Simulation summary

r²SCAN+rVV10 predicts that triclinic RbSeS (P-1) has a cell volume per atom of 31.7 A^3/atom.